Calculations on interstitial C next to interstitial C in 4H-SiC (P63mc) (in its lowest form at each charge) with DFT-HSE06 (remark: not checked against measurements) yield a lowest eigenvalue of the elastic dipole tensor in charge state 0 (positive for lattice expansion) of 12.7 eV, an intermediate principal elastic dipole component, charge 0 (sign convention: positive = expansive) of 17.0 eV and a maximum eigenvalue of the elastic dipole tensor P_ij for q = 0 (positive = expansive) of 63.9 eV.
With DFT-r2SCAN, we obtain for the point defect Rh_i in gallium arsenide (most stable geometry for each charge state) a lowest eigenvalue of the elastic dipole tensor in charge state 0 (positive for lattice expansion) of 1.8 eV, an intermediate principal elastic dipole component, charge 0 (sign convention: positive = expansive) of 4.2 eV and a maximum eigenvalue of the elastic dipole tensor P_ij for q = 0 (positive = expansive) of 8.0 eV.
Calculations on S_Si-N_i in silicon (most stable geometry for each charge state) with DD-r²SCAN yield a lowest eigenvalue of the elastic dipole tensor in charge state 0 (positive for lattice expansion) of -0.3 eV, an intermediate principal elastic dipole component, charge 0 (sign convention: positive = expansive) of 2.5 eV and a maximum eigenvalue of the elastic dipole tensor P_ij for q = 0 (positive = expansive) of 15.9 eV.
With DD-r²SCAN, we obtain for Sr_Hf-Ta_Hf in hafnium oxide (#29) (most stable geometry for each charge state) (remark: the supercell may bias an open shell's anisotropy; not checked against measurements) a lowest principal elastic dipole moment at charge -2 and E_F = E_v (positive sign: defect expands the lattice) of 13.1 eV, a middle eigenvalue of the elastic dipole tensor, charge state -2, E_F at the valence band maximum (positive for lattice expansion) of 21.4 eV and a largest eigenvalue of the defect force-dipole tensor at charge -2, with the Fermi level at the valence band edge (positive when the defect expands the lattice) of 26.3 eV.